Simulation summary

Calculations on Ga3AlAs2PSb (Pm, no. 6) with PBE+D3 yield an E_mix (ref. Ga3AlAs3Sb and Ga3AlP3Sb, both Pmm2) of 6.032 meV per atom.